[rVV10] Ge2InSbTe5 (P3m1): DOS within ~0.2 eV of EF = 0.345 states/eV per atom
[MACE-MPA-0 (machine-learned potential)] TiWO5 (I4mm): cell volume per atom = 18.0 A^3/atom
[GGA-PBEsol] α-iron trifluoride: unit cell dimension a = 5.201 Å, c = 13.42 Å, mass per unit volume = 3.577 g/cm³, mean distance to the closest neighbouring atom = 1.935 Å, min. F–1NN distance = 1.935 Å, longest center-to-vertex distance in the F coordination polyhedron = 1.935 Å; vs experiment: a = 5.205, c = 13.321 Å (VF3 type), density = 3.52 g/cm³ (293 K)
[r²SCAN] MoCrO6 (Amm2), biaxially strained by +1.2% in the (001) plane: CBM effective mass = 0.91 m0
[r²SCAN+rVV10] Cu2SnHfO4 (Cm) (remark: doubtful: it includes the strain energy of another functional's geometry): formation energy per atom = -1.73 eV per atom
[GGA-PBE] K5NaSe3 (P-62m), at p = 3 GPa: cell volume per atom = 31.2 A^3/atom
[LDA] CuAu-ordered InGaSb2 (P-4m2) (remark: doubtful: the run may have ended in a false, metastable or unconverged electronic or spin state): longitudinal sound speed in the polycrystalline material = 3.800 km/s, polycrystalline shear wave velocity = 2.050 km/s, Debye temperature (elastic) = 216.7 K
[r²SCAN] ScHf5 (P-62m): formation energy per atom = -0.01 eV per atom
[GGA-PBEsol] PbTiO2Te (P4mm): bulk modulus B0 = 96 GPa
[GGA-PBE] La2YAlO6 (P4/mmm), at p = 5 GPa: cell volume per atom = 13.2 A^3/atom
[optB88-vdW] SnSSe (P2_1/m): cell volume per atom = 25.5 A^3/atom
[LDA] InAlO3 (R32) (remark: doubtful): hole effective mass (harmonic mean over directions) = 1.673 m0
[LDA] Cu4AuAgSn4 (Pm): calculated E_gap = 0.00 eV
[GGA-PBEsol] Na3As-type rubidium antimonide, -4.5% [1-100] uniaxial strain, lateral dimensions fixed: mean distance to the closest neighbouring atom = 3.607 Å, min. Rb–1NN distance = 3.511 Å, longest center-to-vertex distance in the Rb coordination polyhedron = 4.069 Å
[r²SCAN] InAlPSb (R3m), +1% biaxial strain in the (0001) plane: cell volume per atom = 27.9 A^3/atom
[r²SCAN] Ti2WAl9 (P4/mmm): DOS within ~0.4 eV of EF = 0.557 states/eV per atom
[r²SCAN+rVV10] Ta2NbC3 (P-6m2), -3% [0001] uniaxial strain: DOS within ~0.4 eV of EF = 0.386 states/eV per atom
[MACE-MPA-0 (machine-learned potential)] InGa5N6 (Cm), +1% [100] uniaxial strain: strain energy = 0.863 meV/atom, uniaxial stress σ (positive in tension) = 2.290 GPa
[GGA-PBE] HgMg2STe2 (P3m1): C33 = 65.99 GPa, C44 = 12.44 GPa, ν (Hill average) = 0.338, longitudinal sound speed in the polycrystalline material = 3.461 km/s, polycrystalline shear wave velocity = 1.712 km/s, Debye temperature (elastic) = 181.8 K
[rev-vdW-DF2] PdSe2O5 (C2/c), [001], [010] shear strain component = +6.75%: mean distance to the closest neighbouring atom = 1.774 Å, min. Se–1NN distance = 1.714 Å, longest center-to-vertex distance in the Se coordination polyhedron = 1.826 Å
[r²SCAN] MgHg2SeTe2 (P3m1), +2.25% shear strain between [0001] and [11-20]: strain energy = 0.619 meV/atom, τ = 0.268 GPa
[LDA] Sc2CuGeN4 (P-6m2): DOS within ~0.2 eV of EF = 0.442 states/eV per atom
[revTPSS] Sn5Ge4Si (Cm), +3% uniaxial strain along [010], other dimensions held: DOS within ~0.2 eV of EF = 0.082 states/eV per atom, strain energy = 7.095 meV/atom, uniaxial stress σ (positive in tension) = 2.605 GPa
[SevenNet-l3i5 (machine-learned potential)] cubic Ag2O (Pn-3m): C11 = 70.72 GPa, C12 = 72.64 GPa, C44 = 1.12 GPa
[GGA-PBE] LaCoS3 (R3m), at p = 4.5 GPa (remark: doubtful): DOS within ~0.4 eV of EF = 0.663 states/eV per atom
[LDA] ordered CdSnS0.5Se1.5 (R3m), biaxially strained by +2% in the (10-10) plane: strain energy = 4.839 meV/atom, mean in-plane stress σ∥ (positive = tensile) = 1.778 GPa
[PET-OMat-S (machine-learned potential)] ordered Hg0.25Cd0.25Zn0.5O (P3m1): Hill-averaged shear modulus GH = 25.13 GPa, VRH Young's modulus = 69.45 GPa, C11 = 123.1 GPa, C12 = 74.56 GPa, C13 = 78.24 GPa, C33 = 194.8 GPa
[r²SCAN] B2 AuZn, at p = 8 GPa: DOS within ~0.2 eV of EF = 0.218 states/eV per atom, Fermi-surface average of vF = 15.53 10⁵ m/s
[r²SCAN] BaAlGeH (P3m1): calculated lowest direct bandgap = 1.421 eV
[PET-OMat-S (machine-learned potential)] Sn5C3 (P-43m): Hill-averaged shear modulus GH = 36.01 GPa, VRH Young's modulus = 93.59 GPa, C11 = 115.8 GPa, C12 = 58.68 GPa, C44 = 42.03 GPa
[revPBE] Sn3Ge2Si (P3m1): cell volume per atom = 30.2 A^3/atom
[PBE+U] EuRu2CP (Cmcm): maximum local spin moment = 6.620 μ_B